Simulation summary

LaNd2SnO (P4/mmm, tetragonal); PBEsol (remark: doubtful: the cells may be in different spin or electronic states, so their differences needn't come from the stated change); magnetic moment per atom 1.60 μB per atom
NaLi3PtO4 (P1, triclinic); WC (remark: doubtful: it includes the strain energy of another functional's geometry); formation energy per atom -1.34 eV atom⁻¹